compound; space group; case; method; result
La4Gd12Al16O47; Pm, No. 6; -; r2SCAN meta-GGA; B_0 194 GPa
LiSbTe2; R-3m; (10-11) surface; r2SCAN meta-GGA; E_surf 0.26 J/m2
Rb6Cu3MnTa2Se4S8; Fddd, No. 70; (001) slab; r2SCAN meta-GGA; E_surf 0.13 J/m2
ordered Mg0.5Zn0.5O; Pna2_1, No. 33; H interstitial; derived from HSE06, and from the study of a defect (r2SCAN, against HSE06's band edges); ΔE_f(H⁺) for E_F at the donor level of hydrogen 2.50 eV
Mg3Te2Se; Cc, No. 9; -; HSE06 hybrid DFT; calculated E_g 3.20 eV
CrSiTeO8; C222_1, No. 20; -; r2SCAN meta-GGA; volume per atom 15.8 Å³ per atom
Au5Bi2Sb4; C2/c; (001) surface; r2SCAN+D4; E_surf 0.60 J/m2
Au3SbS3; R3c, No. 161; start: r²SCAN; GW (G₀W₀@r2SCAN); calculated E_g 2.16 eV
CaBi2O4; C2/m, No. 12; -; r2SCAN+rVV10; magnetic moment per atom 0.00 Bohr magnetons per atom
Sc2HfCO2; P6_3/mmc, No. 194; (10-10) slab; r2SCAN meta-GGA; vacuum work function 3.07 eV
ScAlSF4; P4/mmm, No. 123; -; r2SCAN meta-GGA; "ρ 3.00 g/cm^3; decomposition energy ΔE_d (compound minus competing phases) 40 meV per atom; atomization energy per atom 5.52 eV atom⁻¹"
Ti2Ta3Nb2S2; I4/mmm, No. 139; -; r2SCAN meta-GGA; magnetic moment per atom 0.00 Bohr magnetons per atom
Zr4O11H6; C2, No. 5; -; r2SCAN meta-GGA; "ρ 4.37 g/cm^3; decomposition energy ΔE_d (compound minus competing phases) 33 meV per atom; atomization energy per atom 5.79 eV atom⁻¹"
PbSn2O6; P4_2/mnm, No. 136; (110) slab; r2SCAN meta-GGA; ionization energy 7.55 eV
LaAc3O6; P-3m1, No. 164; (02-21) slab; DD-RSH-CAM, as a correction to r2SCAN; "DD-RSH-CAM ionization potential 6.18 eV; E_vac − E_CBM (DD-RSH-CAM) -0.03 eV"
CsHf6GaSi9Te2; P-4m2, No. 115; -; r2SCAN+rVV10; E_f -0.70 eV atom⁻¹
K2Na2Bi2Si2O7(CO3)2; C2, No. 5; -; r2SCANh; volume per atom 13.6 Å³ per atom
Sr3Ni2O6; R-3c, No. 167; -; r2SCAN meta-GGA; B_0 129 GPa
Al7Ge13Si4Te8; P3m1, No. 156; -; optB86b-vdW; magnetic moment per atom 0.00 Bohr magnetons per atom
Sr3LaTi4O12; Im-3, No. 204; (310) slab; r2SCAN meta-GGA; E_surf 1.49 J/m2
Ca4Bi2O; I-42d; -; r2SCAN meta-GGA; "ρ 3.98 g/cm^3; decomposition energy ΔE_d (compound minus competing phases) 205 meV per atom; atomization energy per atom 3.78 eV atom⁻¹"
PbHf2O6; P4_2/mnm, No. 136; (110) slab; r2SCAN+rVV10; E_surf 1.36 J/m2
Na3SF; Im-3, No. 204; -; r2SCAN meta-GGA; E_f -1.92 eV atom⁻¹
MgTi2N; P-3m1; -; r2SCAN meta-GGA; E_f -1.01 eV atom⁻¹
NH4C4H4(CH2O2N); P-1; -; r2SCAN+rVV10; calculated E_g 3.66 eV
Ce3SiN4; I4/mcm; -; r2SCAN meta-GGA; E_f -1.49 eV atom⁻¹
copper aluminum dioxide; P4_12_12, No. 92; -; r2SCAN meta-GGA; E_f -2.10 eV atom⁻¹
ordered Sn0.75Ge0.25O2; P2, No. 3; -; HSE06 hybrid DFT; calculated E_g 3.15 eV
MoSi2P4; R3m; (0001) surface; r2SCAN meta-GGA; E_surf 0.03 J/m2
Ti6MnCu4Cd2; I4/mmm; (001) surface, no spin; r2SCAN meta-GGA; E_surf 0.75 J/m2
Nb16N17; I-4m2; -; DFT (PBEsol); magnetic moment per atom 0.00 Bohr magnetons per atom
Ti3(BO3)4; R-3, No. 148; -; r2SCAN+rVV10; "ρ 3.34 g/cm^3; decomposition energy ΔE_d (compound minus competing phases) 111 meV per atom; atomization energy per atom 6.75 eV atom⁻¹"